rhombohedral AuOF [R$\bar{3}$, rhombohedral] by r2SCAN => avg. Bader vol. (Au) 19.1 Å^3, avg. Bader vol. (O) 11.8 Å^3, avg. Bader vol. (F) 16.5 Å^3
tetragonal intermetallic Hf$_{2}$PdGa$_{2}$ [P4/mbm, tetragonal] by r2SCAN => avg. Bader vol. (Hf) 15.4 Å^3, avg. Bader vol. (Pd) 21.8 Å^3, avg. Bader vol. (Ga) 17.4 Å^3
orthorhombic intermetallic CaPtAl$_{3}$ [Pnma, orthorhombic] by r2SCAN => avg. Bader vol. (Ca) 14.6 Å^3, avg. Bader vol. (Pt) 39.0 Å^3, avg. Bader vol. (Al) 14.4 Å^3
monoclinic cesium rubidium manganese bromide (CsRbMnBr$_{4}$) [P2$_{1}$/m, monoclinic] by r2SCAN+U+rVV10 => avg. Bader vol. (Cs) 40.2 Å^3, avg. Bader vol. (Rb) 28.8 Å^3, avg. Bader vol. (Mn) 14.6 Å^3, avg. Bader vol. (Br) 42.7 Å^3
tetragonal calcium iridium silver nitride (Ca$_{2}$IrAgN) [P4/mmm, tetragonal] by r2SCAN => avg. Bader vol. (Ca) 13.4 Å^3, avg. Bader vol. (Ir) 26.6 Å^3, avg. Bader vol. (Ag) 30.7 Å^3, avg. Bader vol. (N) 12.1 Å^3
G-phase Ta6Fe16Si7 [Fm-3m] by r2SCAN => avg. Bader vol. (Ta) 15.1 Å^3, avg. Bader vol. (Fe) 11.4 Å^3, avg. Bader vol. (Si) 12.8 Å^3
orthorhombic Na$_{2}$Zn$_{2}$Si$_{2}$O$_{7}$ [Ama2, orthorhombic] by r2SCAN => avg. Bader vol. (Na) 8.6 Å^3, avg. Bader vol. (Zn) 11.2 Å^3, avg. Bader vol. (Si) 2.8 Å^3, avg. Bader vol. (O) 16.4 Å^3
MnPd6Cu3 [P21/m] by r2SCAN => avg. Bader vol. (Mn) 11.0 Å^3, avg. Bader vol. (Pd) 15.8 Å^3, avg. Bader vol. (Cu) 11.1 Å^3